Calculated properties

Task: estimate the rev-vdW-DF2 result for the reaction CH3OH* → CH3O* + H* on Al/Sc-terminated Al3Sc(111) (remark: this method missed its lab check).
Answer: reaction barrier measured from the adsorbed reactant 0.59 eV and transition-state energy relative to the gas-phase reactant -0.31 eV

Q: What does PBE0-D3(BJ)//ωB97X-D3(BJ) give for the process TiF(OH)2(g) + e⁻ → Ti(OH)2(g) + F⁺(g) + 2e⁻ (remark: not checked against measurements)?
A: The thermochemical threshold at 0 K is 23.67 eV.

Q: What does r2SCAN-D4//rev-vdW-DF2 give for solid Bi(C7H14NS2)3 (C7H14NS2 has SMILES CCCCN(CC)C(=S)[S-]) (molecular solid, P-1, 2 f.u. per primitive cell) (remark: the same calculation in rev-vdW-DF2 missed its lab check on differences between like compounds)?
A: The static energy of sublimation ΔE_sub, phonons and molecular vibrations excluded is 232.4 kJ/mol, the molar enthalpy of sublimation at T = 298 K, taken as the electronic sublimation energy minus 2RT is 227.4 kJ/mol and the D4 term of the sublimation energy excluding zero-point and thermal effects is 128.2 kJ/mol.

Q: What does transition-state theory on CCSD(T)//PBE0-D3(BJ) give for the gas-phase reaction GeEt2 → GeHEt + C2H4 (remark: not checked against measurements; the saddle lies below the separated products)?
A: The base-10 logarithm of the high-pressure limiting rate constant (in s⁻¹) at 200 °C is 4.9, the base-10 logarithm of the high-pressure limiting rate constant (in s⁻¹) at 300 °C is 6.4 and the base-10 logarithm of the high-pressure limiting rate constant (in s⁻¹) at 400 °C is 7.4.

Task: estimate the DFT (r2SCAN) result for an O atom (neighbours Ga at 1.88 Å (which has 5 O), Zn at 2.01 Å (4 O), Zn at 2.02 Å (4 O), Ga at 2.07 Å (4 O); 2.43 Å from the defect) at interstitial H (charge -1; as H on metal; nearest metals Ga at 1.5 Å, Zn at 2.6 Å, Ga at 3.0 Å, Ga at 3.0 Å and Ga at 3.1 Å) in amorphous multicomponent oxide with In, Ga and Zn cations in a mole ratio of 1:3:2 (remark: such values missed their lab check; a learned potential made the glass; usually not the lowest form at this charge).
Answer: ¹⁷O QCC (C_Q) -2.36 MHz and electric field gradient asymmetry parameter 0.50

Task: estimate the transition-state theory on r2SCAN+rVV10 result for the reaction SiH3Me → SiH2Me* + H* (SiH3Me = methylsilane) on bare Ge(100), with buckled dimers (p(2×2)) (1.28 nm² cell, gas at 10 Pa) (remark: this method missed its lab check on sticking probabilities; a lower path may exist; the product can fall back, so it assumes a further step that takes 1 s).
Answer: log10 of net reaction events per site per second at 150 °C, disregarding competing reactions -0.2, log10 of net reaction events per site per second at 250 °C, disregarding competing reactions 0.1, log10 of net reaction events per site per second at 350 °C, disregarding competing reactions 0.2 and log10 of net reaction events per site per second at 450 °C, disregarding competing reactions -0.5

Task: estimate the r2SCAN+rVV10 on r2SCAN geometries result for the recoil ejection of NH2 from the surface of amorphous Si2N2O with 1.7 NH2, 3.4 OH and 3.4 NH per nm² (1.18 nm² cell, 0 K, initial velocity along the outward normal given to the whole NH2 unit, which is anchored by 1 N-Si bond and whose N sits 0.66 Å below the top atom) (remark: not checked against measurements; a learned potential made the glass).
Answer: energy required to fully detach neutral NH2 without re-optimisation of either fragment 5.06 eV

Q: What does DFT (r2SCAN) give for vacancy-mediated zinc diffusion on the lanthanum sublattice in A-La2O3 (path: the lowest for long-range travel within one plane, charge -4) (remark: the pair may not be bound; a rival form or path lies close; not checked against measurements)?
A: The lowest principal value of the elastic dipole difference, saddle point minus orientation-averaged ground state (positive = expansive) is -6.1 eV, the second-largest eigenvalue of the migration dipole tensor P_sad − ⟨Pgs⟩, ground state averaged over its orientations, positive sign for dilation is -0.3 eV and the largest eigenvalue of ΔPij = Pij(saddle) − ⟨Pij(ground state)⟩ averaged over orientations (positive for lattice expansion) is 11.1 eV.

Task: estimate the harmonic transition-state theory on optB88-vdW//rev-vdW-DF2 result for the elementary step *HCl → *Cl + *H on the Al/Co-terminated (110) surface of CoAl (remark: the same calculation in rev-vdW-DF2 missed its lab check on barriers; the saddle is mainly another motion than the bond's breaking).
Answer: lg(k_fwd/s⁻¹) at 200 °C 11.5, lg(k_fwd/s⁻¹) at 300 °C 11.6, lg(k_fwd/s⁻¹) at 400 °C 11.7, log10 of the reverse rate constant in s⁻¹ at 300 °C, per site at unit coverages -3.9 and log10 γ at 300 °C, γ = reaction probability per gas-surface collision -0.3

Q: What does DFT (r2SCAN) give for interstitial H near the interface of amorphous ZrO2 on amorphous Al2O3 (2.7 Å into the amorphous Al2O3 from interface 1, bonded to 1 O at charge +1, bonded to 1 Al at charge -1) (remark: one site in one model; a metastable level in HSE06; the same calculation in HSE06 missed its lab check)?
A: The thermodynamic transition level ε(0/-1) relative to the valence band maximum of amorphous ZrO2 is 1.83 eV.

Q: What does r2SCAN molecular dynamics give for the recoil ejection of F from the surface of initially clean TiN(100) with 16.8 F atoms added per nm² (outward normal impulse on an outermost fluorine atom bound to 1 surface titanium atom, recoil energy 6.123 eV, one trajectory in a 0.71 nm² simulation cell at 0 K) (remark: the fragment may still share charge with the slab where its flight was stopped)?
A: The rise in potential energy 7.14 fs into the simulation is 1.45 eV, the rise in potential energy 15.72 fs into the simulation is 3.01 eV, the rise in potential energy 24.42 fs into the simulation is 3.92 eV, the rise in potential energy 36.8 fs into the simulation is 4.41 eV and the rise in potential energy 50.74 fs into the simulation is 4.45 eV.

Q: What does binary-encounter-Bethe (BEB) theory on Hartree-Fock orbitals with an ωB97M-V threshold give for gaseous Ti(SMe)4 (name: tetrakis(methanethiolato)titanium) (remark: not checked against measurements; Hartree-Fock's electronic state may differ from DFT's)?
A: The total ionisation cross section σ_ion for 10 eV electrons is 0.360 Å², the total ionisation cross section σ_ion for 12 eV electrons is 2.13 Å², the total ionisation cross section σ_ion for 15 eV electrons is 5.77 Å², the total ionisation cross section σ_ion for 20 eV electrons is 12.4 Å², the total ionisation cross section σ_ion for 30 eV electrons is 21.4 Å² and the total ionisation cross section σ_ion for 50 eV electrons is 28.2 Å².

Q: What does optB88-vdW//rev-vdW-DF2 give for the reaction MoO2Cl2* + SiH3* → MoO2Cl* + SiH3Cl* on Mo/Si-terminated tetragonal MoSi2(110) (remark: this method puts whole depositions too far uphill)?
A: The ΔE_rxn (species adsorbed separately) is 0.23 eV.

Task: estimate the rev-vdW-DF2 result for SiBr2Cl* → SiBr2* + Cl* on the Si-terminated C54-TiSi2(111) surface.
Answer: Cl-Si bond length in the transition state (breaking bond) 2.80 Å, magnitude of the imaginary frequency at the transition state in the rigid-slab approximation 66 cm^-1, net Bader charge of the adsorbate at the transition state -0.81 e and ZPE correction to the forward barrier -0.01 eV

Q: What does B3LYP-D4/C-PCM give for the intermediate in the aqueous cleavage of the Si-O bond of SiF-O at a corner of the cage Si4O6, whose other corners bear H (a cluster model of SiO2) by F⁻ (3 further explicit waters, etchant at 1 mol/L, associative path; at this point: adduct)?
A: The internuclear distance of the scissile Si–O bond to the leaving group is 1.802 Å.

Q: What does r2SCAN with HSE06 band edges + a hydrogenic model with r2SCAN's band mass give for an yttrium dopant on a zinc site in ZnInGaO4 (R3m) (at the chemical-potential limit giving the lowest formation energy, Δμ(Y) = -5.2 eV, Δμ(Zn) = -0.21 eV (elemental references)) (remark: not checked against measurements)?
A: The defect formation energy ΔHD,q (q = 0, EF = EV) is 0.98 eV.